{"formula": "C11b MoSi2 (112)[1-10] symmetric tilt GB with Ag on Mo sites", "case": "4.89 solute atoms per nm²", "xc": "r2SCAN", "remark": "the solute changed the boundary's structure", "shortest Ag-Si distance [Å]": 2.54, "shortest Ag-Mo distance [Å]": 3.05, "Bader charge of the Ag solute [e]": -0.12, "expansion normal to the boundary, relative to the clean one [Å]": 0.47}